First-principles data

According to PBEsol on HSE06 geometries, an O vacancy with added H (charge +1; 0.5 Å into the amorphous HfO2 from the interface; nearest its centre are H at 0.0 Å, Hf at 1.9 Å and O at 2.7 Å) in a stack of all-amorphous HfO2-on-Al2O3 stack (remark: atoms' shifts narrowly missed their lab check; one small model of the interface; includes a wider rearrangement of the stack; atoms move off their sites) has an initial-state O 1s core-level shift (CLS) in binding energy due to the defect for a single atom at 3.2 Å from its centre (lower in value of 2 inequivalent sites there) of 0.12 eV, a defect-induced O 1s XPS binding energy shift in the initial-state approximation for the one atom of the higher-valued of 2 types located 3.2 Å from the center of the defect of 0.20 eV, a defect-induced initial-state Al 2p CLS of a single atom at 3.3 Å from the centre of the defect of 0.11 eV and a defect-induced initial-state O 1s CLS of a single atom at 3.4 Å from the centre of the defect of -0.19 eV.
At the transition-state theory on ωB97M-V//r²SCAN+rVV10 level, the reaction Ge2H6(g) + Cl* → GeH3* + GeH3Cl(g) (exchange with a surface group; the two bonds swap partners) at a surface Sn atom next to Ge on Cl-covered Ge(001)-2×1 (2.56 nm² cell) (remark: not checked against measurements; other bonds change too) shows a log₁₀ of the rate of crossing the barrier from the gas, per free site, in s⁻¹, at p = 1 Torr and T = 300 °C of -10.2, a log₁₀ of the rate of crossing the barrier from the gas, per free site, in s⁻¹, at p = 1 Torr and T = 400 °C of -8.3, a log₁₀ of the rate of crossing the barrier from the gas, per free site, in s⁻¹, at p = 1 Torr and T = 500 °C of -6.8, a log k (base 10, s⁻¹) referenced to the adsorbed state, T = 300 °C of -2.2, a log k (base 10, s⁻¹) referenced to the adsorbed state, T = 400 °C of 0.3 and a log k (base 10, s⁻¹) referenced to the adsorbed state, T = 500 °C of 2.1.
According to r²SCAN on HSE06 geometries, the N_{O}-Zn_{Sn} complex in rutile tin dioxide (charge -2, spin 1/2, about C2v symmetry, nucleus: O with 2 Sn at 1.98 to 2.00 Å and 1 Zn at 2.14 Å, 2.95 Å from the atom with the most spin, mean of 4 alike) (remark: in a test radical the isotropic part was over 25% off the all-electron value) has an isotropic ¹⁷O HFCC of -0.84 MHz and a ¹⁷O dipolar hyperfine coupling T (A∥ = a_iso + 2T) of -1.55 MHz.
At the HSE level, the N_{B}-H_{i} complex in h-boron nitride (at the measured lattice, charge -2, spin 1/2, about C1 symmetry, nucleus: B with 3 N at 1.43 to 1.44 Å, 2.39 Å from the atom with the most spin) (remark: in a test radical the isotropic part was over 25% off the all-electron value) shows a smallest-magnitude ¹¹B A-tensor principal component of 23.6 MHz, a ¹¹B principal hyperfine component A2 (intermediate in magnitude) of 24.1 MHz, a largest-magnitude principal value of A(¹¹B) of 40.6 MHz and a core-polarization contribution to the ¹¹B isotropic hyperfine coupling constant of -1.65 MHz.
At the r²SCAN-D4//ωB97X-D3(BJ) level, the reactant-side complex (gas-phase ligand exchange, NiCl2 + Al(C2H5)3 → Ni(C2H5)Cl + Al(C2H5)2Cl) (spin triplet) (remark: not checked against measurements) shows a relative enthalpy at 298 K (vs. separated reactants) of -41.7 kJ/mol.
According to HSE, the N_{O}-N_{O} complex in Si2N2O (disilicon dinitride oxide) (Cmc2_1, No. 36) (energetically preferred configuration in each charge state) (remark: the supercell may bias an open shell's anisotropy; not checked against measurements) has a linear strain dependence of the formation energy under in-plane biaxial tension on (001), defect charge +1, Fermi level pinned at the valence band edge of -124 meV/% and a strain coefficient of the formation energy for uniaxial stress along [100], tension positive, charge state q = +1, EF = VBM of 23 meV/%.
According to r²SCAN, In_{i} in theta-alumina (C2/m, No. 12) (most stable configuration on the diffusion path) (remark: a rival form or path lies close; not checked against measurements) has a P_min (q = +1, EF at VBM), lowest principal value of the elastic dipole tensor Pij (P > 0 for expansion) of 29.0 eV, a middle principal elastic dipole moment at charge +1, Fermi level at VBM (sign convention: positive expands the crystal) of 29.1 eV and a P_max(q = +1, EF = E_VBM), largest eigenvalue of the elastic dipole tensor (positive = expansion) of 51.4 eV.
According to HSE, interstitial N near the interface of amorphous HfO2 on amorphous In3GaZn2O8 (0.6 Å into the amorphous In3GaZn2O8 from interface 2, bonded to 2 O at charge +3, bonded to 2 Hf + 1 In + 1 O at charge -1) (remark: one site in one model) has a total spin moment in charge state 0 of 1 μB, a N–O bond length, the shortest bond of the N atom, in charge state 0 of 1.340 Å, an intrinsic atomic orbital (IAO) partial charge of N in charge state 0 of -0.32 e and a Hirshfeld spin moment of the N atom carrying the most spin, charge state 0 of 0.65 μB.
According to HSE, interstitial hydrogen close to the interface between Al2SiO5 and GaN(0001) (interface 2: amorphous Al2SiO5 on the (000-1) N-terminated face of GaN, site 3.3 Å into the Al2SiO5, bonded to 1 O at q = +1, to 2 Al at q = -1) (remark: one site in one model; a metastable level; includes a wider rearrangement of the stack; not converged with the cell's size; this method missed its lab check; includes rebonding) has a configuration-coordinate difference ΔQ between the 0 and -1 charge states of 16.9 amu^½ Å.
According to r²SCAN, wurtzite AlN co-doped with Mg (16.7% of cation sites) and Ti (16.7% of cation sites) ((0001) film, equibiaxial strain +2%, one SQS realization, cell contents Al32Mg8Ti8N48) (remark: the same calculation in HSE06 missed its lab check) has a calculated bandgap energy (counting any defect levels) of 1.79 eV.
At the PBE0-D3(BJ)//ωB97X-D3(BJ) level, the reactant complex of the gas-phase ligand exchange Mo(CH2CHCH2)Cp(CO)2 + Al(C2H5)3 → Mo(C2H5)Cp(CO)2 + Al(CH2CHCH2)(C2H5)2 (singlet) (remark: not checked against measurements) shows a relative enthalpy at 298 K (vs. separated reactants) of -33.9 kJ/mol.
According to B2GP-PLYP-D3(BJ)//ωB97X-D3(BJ), the gas-phase dissociative electron attachment e⁻ + HfH(NMe2)2 → HfH(NMe2)⁻ + NMe2 (remark: not checked against measurements; spin-contaminated) has a thermochemical threshold at 0 K of 4.01 eV.
At the r²SCAN+rVV10 level, Na_{i} in rock salt lead selenide shows a sodium Bader net charge at a total defect charge of +1 of 0.81 e.
At the HISS level, the Mg_{Zn}-N_{O} complex in InGaZnO4 (IGZO) (P2/m, No. 10) (ordered cations, at the O site with nearest neighbours 2 Ga + 2 Zn (d_avg = 2.03 Å), spin moment 1 μB in the 0 charge state and 0 μB in the -1 charge state) (remark: the pair isn't bound at some charges; such barriers missed their lab check, and real ones can be far lower) shows a classical thermal barrier for electron capture from the 1D configuration-coordinate model, starting charge state 0 of 0.00 eV, a Marcus-theory energy barrier to electron capture, initial charge 0 of 0.00 eV, a classical activation energy for hole capture at charge -1, from the CC diagram of 0.48 eV and a Marcus barrier for valence-band hole capture by the -1 charge state of 0.36 eV.
According to r²SCAN, O-vacancy defect in a-In-Ga-Zn-O of metal composition In:Ga:Zn = 1:4:1 (atomic) (mean of the values at the individual sites) (remark: a learned potential made the glass; not checked against measurements; the RPA puts such levels lower in energy; some of its traps are shallow in r2SCAN, and may ionise in a larger cell) has an energy separation EC − ET for the +2/0 transition, each charge state having made any downhill hop of -0.10 eV.
At the r²SCAN level, an ordered alloy with P substituting for 1 of 16 Mo atoms in Mo (molybdenum) (Im-3m, No. 229) (charge-neutral Mo15P cell with Pm-3m symmetry, uniaxial tensile loading along [100], all other stress components relaxed to zero) (remark: not checked against measurements; earlier instabilities weren't tested) shows an ideal tensile strength σ_ideal at the first Cauchy stress maximum of 24.9 GPa, an ε_eng at peak tensile stress of 12.5 % and a relative change in ideal tensile strength (ITS) compared with the undoped material of -20.9 %.
According to RPBE//r²SCAN+rVV10, the reaction O-SiMe2Cl* + O3 → O-SiMeCl(OOOMe)* (oxidant's insertion; following O-H* + SiMe2Cl2 → O-SiMe2Cl* + HCl; the grafted Si is bonded to one O of the surface) on α-cristobalite SiO2(101) surface with a single-silanol density of 4.9 nm⁻² (1.63 nm² surface cell) (remark: not checked against measurements; one determinant describes ozone poorly) has an activation barrier from the adsorbed state of 1.36 eV, a transition state energy with respect to the isolated reactants of 1.44 eV, a barrier for the reverse reaction of 3.33 eV and an overall energy barrier (largest rise from any state to a later one) of 1.44 eV.
At the PBEsol on HSE06 geometries level, the Al_{Si}-P_{Si} complex in zircon (ZrSiO4) (charge +1, spin 1/2, about Cs symmetry, nucleus: Zr with 8 O at 2.07 to 2.30 Å, 2.23 Å from the atom with the most spin) (remark: the isotropic part is numerically unsure by about 3 MHz; the isotropic part lacks core polarization) shows an a_iso(⁹¹Zr) of 5.85 MHz.
At the r²SCAN level, an O atom (bonded to 4 In; 3.18 Å from the defect) at an O vacancy holding one H (charge +1; as H on metal; the missing O was bonded to 1 In and 2 Zn; nearest metals Zn at 1.8 Å, Zn at 1.9 Å, In at 2.0 Å, In at 3.2 Å and In at 3.7 Å) in amorphous In-Zn oxide (In:Zn = 5:1) (remark: not checked against measurements; a learned potential made the glass; without the cell's charged background, about 0.2 eV higher per unit of positive charge; with the core hole its sign may differ) shows an O 1s binding energy shift in the initial-state approximation, relative to the O mean in the pristine film of 0.36 eV and an O 1s binding energy shift in the initial-state approximation, relative to the same atom without the defect of 0.04 eV.
According to HSE06 ΔSCF on r²SCAN+rVV10 geometries, a surface Hf atom (bonded to 6 O, and to O of the adsorbate; 1.8 Å below the adsorbate-free surface's top heavy atom; one of 2 alike) beside reacted 2,2,6,6-tetramethyl-3,5-heptanedione (enol) (split into C11H19O2 (on Hf) and H (on O)) on OH-terminated m-HfO2(-111) (terminal OH: 2.3 nm⁻², bridging OH: 2.3 nm⁻²) (0.57 nm⁻² coverage) (remark: its lab check passed, but had no case like this; its calibration, in a metal, may not carry over; other products may be lower; less sure for a transition metal in a compound) has a Hf 4f7/2 binding energy (referenced to the vacuum level of the adsorbate-free surface, calibrated to one measured line) of 21.44 eV.
According to PBEsol on rescaled r²SCAN geometries, I bound to the Ti vacancy in TiAl3 (titanium trialuminide) (I4/mmm, No. 139) (remark: not checked against measurements; the lowest interstitial has a host atom off its site, which may take a high barrier to reach; a lower, broken-up form of the interstitial isn't counted) has a base-10 logarithm of the number of vacancies per host atom needed to bind half of the iodine atoms at 100 °C of -45.0, a base-10 logarithm of the number of vacancies per host atom needed to bind half of the iodine atoms at 400 °C of -25.4 and a base-10 logarithm of the number of vacancies per host atom needed to bind half of the iodine atoms at 800 °C of -16.3.
According to PW6B95-D3(BJ)//ωB97X-D3(BJ), the product complex of the gas-phase ligand exchange Sc(N(CH3)2)3 + Al(CH3)3 → Sc(N(CH3)2)2(CH3) + Al(N(CH3)2)(CH3)2 (spin multiplicity 1) (remark: not checked against measurements) has a relative enthalpy at 298 K (vs. separated reactants) of -222.6 kJ/mol.
According to HISS, interstitial C near the interface of Al2O3 on 4H-SiC(0001) (0.6 Å into the amorphous Al2O3 from interface 2, the C face, (000-1), of 4H-SiC against Al2O3, bonded to 1 C + 1 O at charge +2, bonded to 1 Al + 1 C + 1 O at charge -4, Fermi level at the VBM of 4H-SiC, against graphite) (remark: one site in one model; includes a wider rearrangement of the stack; not converged with the cell's size; not checked against measurements) has a formation energy, charge state -2 of 4.76 eV, a formation energy, charge state -3 of 7.10 eV and a formation energy, charge state -4 of 9.00 eV.
According to HSE, V_As near the In0.5Al0.5As/In0.5Ga0.5As(001) interface, with the In0.5Al0.5As pseudomorphic (depth in In0.5Ga0.5As = 6.6 Å relative to interface 1, first-shell neighbours 2×Ga, 2×In) (remark: one site in one model; a metastable level; this method missed its lab check) has an Et − Ev (+3/+2), In0.5Ga0.5As of 0.00 eV, a CTL (+3/+2) depth below the In0.5Ga0.5As CBM of 0.51 eV, an Et − Ev (+3/+2), In0.5Al0.5As of 0.22 eV and a CTL (+3/+2) depth below the In0.5Al0.5As CBM of 1.11 eV.